Computed values

H substituting for O (HO) in rutile SnO2 (1/16 substitution) was studied in PBE, where its lattice parameter a equals 4.863 Å, its lattice constant c equals 3.272 Å, its average bond length at the dopant site (3 nearest neighbors) equals 2.178 Å and its lattice volume change on a per-atom basis equals 2.223 %. Within PBE, Pt2Al3 (space group P-3m1) is found to have a lattice parameter a of 4.243 Å, a lattice constant c of 5.244 Å, a mass per unit volume of 9.569 g/cm3, a mean nearest-neighbour (NN) spacing of 2.535 Å and a shortest nearest-neighbor distance of 2.518 Å. In experiments on Pt2Al3 (P-3m1), a = 4.208, c = 5.172 Å (Ni2Al3 type). In experiments on Pt2Al3 (phase not stated), the density is 9.862 g/cm³ (phase stable below 1794 K, X-ray). Within PBE+D3(BJ), a sheet of Pt2SSe2Te is found to have a lattice parameter a of 3.770 Å and a vertical distance between the top and bottom atoms of 7.714 Å. B3AlP2As2 (space group Cm, #8) was studied in PBEsol, where its lattice parameter a equals 11.42 Å, its lattice parameter b equals 3.409 Å, its lattice constant c equals 6.078 Å, its mass per unit volume equals 3.859 g/cm3, its mean nearest-neighbour (NN) spacing equals 2.055 Å and its β angle of the conventional unit cell equals 99.52 degrees. Within PBEsol, NiAs-type TiAs (space group P63/mmc) (under -0.8% of biaxial strain in the (0001) plane) is found to have a lattice parameter a of 3.583 Å and a lattice constant c of 6.113 Å. Experimentally, unstrained TiAs (β, NiAs type, P63/mmc) has a = 3.64, c = 6.15 Å. Within PBE, rocksalt TiN is found to have a lattice parameter a of 4.248 Å, a mass per unit volume of 5.363 g/cm3, a mean nearest-neighbour (NN) spacing of 2.124 Å and a shortest nearest-neighbor distance of 2.124 Å. In the lab, it shows a = 4.239 Å (cubic) and a density of 5.4 g/cm³ (cubic, 293 K). Within r2SCAN, As substituting for Si (AsSi) (site 2 of 3) in Ir2Pt2GeSi3 (space group Pm, #6) (with 16.7% arsenic) is found to have a lattice parameter a of 5.486 Å, a lattice parameter b of 3.660 Å, a lattice constant c of 6.065 Å, an average bond length at the dopant site (8 nearest neighbors) of 2.635 Å and a lattice volume change on a per-atom basis of 1.483 %. Ca substituting for Sr in SrGa2 (space group P6/mmm) (1 in 8) was studied in r2SCAN, where its lattice parameter a equals 4.296 Å, its lattice constant c equals 4.769 Å, its average bond length at the dopant site (12 nearest neighbors) equals 3.420 Å and its lattice volume change on a per-atom basis equals -1.173 %.